Calculated properties

- the reaction Hf(NH3)Cl2* → Hf(NH3)Cl* + Cl* on Hf/N-terminated HfN(100): rev-vdW-DF2 (remark: this method puts whole depositions too far uphill) ΔE_rxn (species adsorbed separately) 0.88 eV
- *BH3 → *BH2 + *H on Rh(211) predosed with chlorine to 5.6 atoms nm⁻², periodic surface cell of 1.07 square nanometres: rev-vdW-DF2 (remark: not checked against measurements) ΔE_rxn (species adsorbed separately) -0.39 eV
- reaction SiH4* + F* → SiH3* + HF* on Si-terminated PtSi(011) (axes b < a < c) precovered with 5.1 F per nm², periodic surface cell of 1.58 square nanometres: optB88-vdW//rev-vdW-DF2 (remark: not checked against measurements; it may split as it lands; the surface itself rearranges) ΔE_rxn (species adsorbed separately) 0.61 eV
- the reaction Al(CH3)2Cl* → Al(CH3)2* + Cl* on Al/Ni-terminated NiAl(110) precovered with 7.5 CH3 per nm², 0.94 nm² cell: optB88-vdW//rev-vdW-DF2 (remark: this method puts whole depositions too far uphill; an adsorbed state may be short-lived; the layer rearranges into a higher form than its reference, and a lower one may exist; the layer has a lower arrangement that the search missed) ΔE_rxn (species adsorbed separately) 0.05 eV
- surface step Zr(CH3)Cl3* → ZrCl3* + CH3* on Al-terminated ZrAl3(110) with the D0₂₃ structure: rev-vdW-DF2 (remark: this method puts whole depositions too far uphill) ΔE_rxn (species adsorbed separately) 0.48 eV
- amorphous phase of Ga2O3, reaction Ga-O + H2 → Ga-H + H-O of one molecule with one Ga-O bond, one bond chosen as representative, 1.84 Å long, coordination 5 O at the attacked Ga and 3 Ga at the leaving O, angles to the bond at that O 99° and 129°: rev-vdW-DF2 on r2SCAN+rVV10 geometries (remark: the same calculation in r2SCAN+rVV10 missed its lab check on reaction energies; a learned potential made the glass; the search is unsure in glasses with a metal; reducing the cations instead may be far more favourable; the attacked bond doesn't fully break) product-state energy with the free molecule plus empty glass as the zero of energy (negative = more stable) 0.99 eV
- the reaction Ir(cyclo[CCH2CH2CHCHCH2CH2CH])(MeCp)* → Ir(MeCp)* + cyclo[CCH2CH2CHCHCH2CH2CH]* on Ir(111) precovered with 3.7 N per nm², 1.61 nm² cell: rev-vdW-DF2 (remark: this method puts whole depositions too far uphill; an adsorbate's ring lies on the surface, and has nearly left its metal) ΔE_rxn (species adsorbed separately) -0.31 eV
- amorphous phase of Y2O3, reaction Y-O + H2 → Y-H + H-O of one molecule with one Y-O bond, one bond selected for low ETS, r = 2.32 Å, CN(attacked Y) = 6 O, CN(leaving O) = 3 Y, θ(Y–O–Y) = 96° and 131° relative to the bond: rev-vdW-DF2 on r2SCAN+rVV10 geometries (remark: the same calculation in r2SCAN+rVV10 missed its lab check on reaction energies; a learned potential made the glass; other bonds change too; the search is unsure in glasses with a metal) product-state energy with the free molecule plus empty glass as the zero of energy (negative = more stable) 0.26 eV
- cleavage of CH2CC* into CHCC* and H* on the Al/Cu-terminated (101) surface of θ-phase CuAl2: optB88-vdW//rev-vdW-DF2 (remark: not checked against measurements; the surface itself rearranges) ΔE_rxn (species adsorbed separately) 0.38 eV
- reaction SiH2Cl2* → SiH2Cl* + Cl* on Si-terminated MnP-type RhSi(011) (axes b < a < c) precovered with 8.8 Cl per nm², periodic surface cell of 1.58 square nanometres: r2SCAN+rVV10//rev-vdW-DF2 (remark: not checked against measurements; the layer rearranges into a higher form than its reference, and a lower one may exist; an adsorbed state may be short-lived) ΔE_rxn (species adsorbed separately) -0.08 eV
- SiFI* → SiI* + F* on Si-terminated HfSi(210) (b < c < a): r2SCAN+rVV10//rev-vdW-DF2 (remark: not checked against measurements) ΔE_rxn (species adsorbed separately) -0.20 eV
- loss of one H atom from adsorbed CH3C(CH)O to the Al/Ru-terminated RuAl(110) surface, leaving CH2C(CH)O* and H*: r2SCAN+rVV10//rev-vdW-DF2 (remark: not checked against measurements; the slab's lower magnetic state isn't used) ΔE_rxn (species adsorbed separately) -0.11 eV
- α-cristobalite SiO2(101) with 4.9 single silanols per nm², etch step (*NH)SiF2(CH3) + HF(g) + NH3(g) → *NH2 + NH3(g) + SiF3(CH3)(g) (HF breaking the last Si-N back bond, with NH3 as the proton's relay), 1.63 nm² cell: RPBE//r2SCAN+rVV10 (remark: not checked against measurements) reaction energy from separated reactants to separated products -0.82 eV, ΔEr for the most favorable site identified (isolated reactants → isolated products) -0.89 eV, reaction energy before product desorption (relative to isolated reactants) -0.62 eV
- hydroxylated m-HfO2(-111) surface with 2.3 nm⁻² terminal OH, 2.3 nm⁻² bridging OH and 2.3 nm⁻² H2O, reaction O-H* + Si2Cl6 → O-Si(SiCl3)Cl2* + HCl (first ligand exchange; SiCl3 = trichlorosilyl), computational cell spanning 1.31 nm^2: HSE06-D3(BJ)//r2SCAN+rVV10 (remark: not checked against measurements) E(separated products) − E(separated reactants) at the best site found -1.18 eV
- (100) silicon with a 2×1 dimer reconstruction and every dimer atom singly Cl-terminated, etch step (*Ge)(*Si)SiCl2 + Cl(g) → (*Ge)SiCl3 + *Si• (Cl• breaking the Si-Si back bond; once the site has reacted with 1 Cl2; Ge in place of one of the site's Si neighbours), lateral cell size: 1.18 nm²: r2SCAN+rVV10 (remark: not checked against measurements; includes the strain of a crowded layer; other bonds change too; without the halogen atom's spin-orbit coupling) E_rxn (product minus isolated reactants) -2.05 eV
- Ge(111), with one H on each top Ge atom, etch step (*Ge)2GeBr2 + Br2(g) → (*Ge)GeBr3 + *GeBr (Br2 breaking the Ge-Ge back bond; once the site has reacted with 1 HBr), 1.25 nm² cell: rev-vdW-DF2//r2SCAN+rVV10 (remark: not checked against measurements) ΔE_rxn (separated reactants → product, most favourable site found) -0.98 eV
- the reaction CHOH* → COH* + H* on Mo/Si-terminated tetragonal MoSi2(110): optB88-vdW//rev-vdW-DF2 (remark: not checked against measurements) ΔE_rxn (species adsorbed separately) -0.37 eV
- cleavage of CNH2* into CNH* and H* on Al/Cu-terminated η2-CuAl(001) (setting with b shortest and a longest): optB88-vdW//rev-vdW-DF2 (remark: not checked against measurements) ΔE_rxn (species adsorbed separately) -0.03 eV
- reaction Si2H6* → 2 SiH3* on Ni/Si-terminated NiSi(111) precovered with 1.9 Me-amd per nm², 1.54 nm² cell, Me-amd: N,N'-dimethylacetamidinate: r2SCAN+rVV10//rev-vdW-DF2 (remark: not checked against measurements; an adsorbed state may be short-lived; the layer rearranges into a higher form than its reference, and a lower one may exist; the search may have missed a lower arrangement of the layer) ΔE_rxn (species adsorbed separately) -0.86 eV
- the reaction Ti(C6H6)* → Ti* + C6H6* on Si/Ti-terminated Ti5Si3(0001): RPBE//rev-vdW-DF2 (remark: this method puts whole depositions too far uphill; the program warned about an electronic state) ΔE_rxn (species adsorbed separately) 0.44 eV
- AlN(0001)-(2×2)-Al_ad, clean surface, reaction HCl(g) → Cl* + H* (dissociative adsorption; Cl goes to the Al rest atom and H to the Al adatom) at an adatom and the nearest rest atom (bare Al and bare Al), 1.00 nm² simulation cell: rev-vdW-DF2//r2SCAN+rVV10 (remark: not checked against measurements) energy change on going from the separated reactants to the product -2.87 eV
- the reaction CHCCHCC* → CHCC* + CHC* on Al/Co-terminated CoAl(110) precovered with 6.6 O per nm², 0.91 nm² cell: optB88-vdW//rev-vdW-DF2 (remark: not checked against measurements; the layer rearranges into a higher form than its reference, and a lower one may exist) ΔE_rxn (species adsorbed separately) -0.38 eV
- surface step Pt(COD)* + O* → Pt* + cyclo[CH(O)CH2CH2CHCHCH2CH2CH]* on Pt(111), cod: 1,5-cyclooctadiene: RPBE//rev-vdW-DF2 (remark: this method puts whole depositions too far uphill) ΔE_rxn (species adsorbed separately) 2.12 eV
- dissociation of adsorbed CH3OH to adsorbed CH2OH and H on Ru(10-15) with 1.8 preadsorbed acetylacetonate ligands per nm², 1.69 nm² cell, acac: acetylacetonate: optB88-vdW//rev-vdW-DF2 (remark: not checked against measurements) ΔE_rxn (species adsorbed separately) -0.17 eV
- the reaction Mo(acac)2* → Mo(CH3C(O)CHC(CH2)O)(acac)* + H* on Mo(111), acac: acetylacetonate: r2SCAN+rVV10//rev-vdW-DF2 (remark: this method puts whole depositions too far uphill) ΔE_rxn (species adsorbed separately) -0.41 eV
- a-Si3N4 surface model with 4.3 NH2 sites and 4.3 NH sites per nm², etch step (*N)3Si(NH2) + HF(g) → (*N)2SiF(NH2) + *NH (HF breaking the Si-N back bond, with a neighbouring group of the surface as the proton's relay), initial coordination shell of the reacting Si: 4 N at 1.72, 1.75, 1.77 and 1.77 Å, scissile bond 1.77 Å, supercell area 1.16 nm²: RPBE//r2SCAN+rVV10 (remark: not checked against measurements; its edge-sharing tetrahedra may be unusually reactive; one patch of a glass that a learned potential made; one site of one small amorphous model; the surface is metastable, as it has a lower form) E_rxn (product minus isolated reactants) -0.61 eV
- Si0.5Ge0.5(100)(2×1) with two Cl per dimer (one on each atom), etch step (*Ge)(*Si)(*SiCl)GeCl + H(g) → (*Ge)(*Si)GeHCl + *SiCl• (H• breaking the Ge-Si dimer bond, from the Ge side), at a site with one Ge that starts bonded to Cl at 2.16, Si at 2.41, Si at 2.47 and Ge at 2.44 Å, whose 2.47 Å bond breaks, 1.22 nm² cell: RPBE//r2SCAN+rVV10 (remark: not checked against measurements; one random arrangement of the alloy) E_rxn (product minus isolated reactants) -0.92 eV
- loss of one Cl atom from adsorbed SiCl2I2 to the Co/Si-terminated CoSi2(110) surface, leaving SiClI2* and Cl*: rev-vdW-DF2 (remark: not checked against measurements) ΔE_rxn (species adsorbed separately) -1.14 eV
- elementary step Al(CH3)3* → Al(CH3)2* + CH3* over the Al termination of Al3Ta(110) covered by an additional 17.2 Al atoms per nm², periodic surface cell of 1.4 square nanometres: optB88-vdW//rev-vdW-DF2 (remark: this method puts whole depositions too far uphill; the surface itself rearranges) ΔE_rxn (species adsorbed separately) -0.05 eV
- cyclo[C(CH3)(SiI3)CHCHCHCH]* → cyclo[C(CH3)(SiI2)CHCHCHCH]* + I* on the Si-terminated ZrSi2(021) surface (axes c < a < b): rev-vdW-DF2 (remark: not checked against measurements) ΔE_rxn (species adsorbed separately) -1.49 eV
- Cp–SiI bond breaking, cyclo[CH(SiI)CHCHCHCH]* → (Cp)* + SiI*, on Si/Ti-terminated C54 TiSi2 (131) (lattice parameters a < b < c): rev-vdW-DF2 (remark: not checked against measurements) ΔE_rxn (species adsorbed separately) -1.35 eV
- clean GaAs(110), etch step (*As)(*Br)GaBr2 → the surface without it + GaBr3(g) (GaBr3 leaving; once the site has reacted with 3 Br2), lateral cell size: 1.35 nm²: rev-vdW-DF2//r2SCAN+rVV10 (remark: not checked against measurements) net energy change of the reaction ending in isolated products 1.01 eV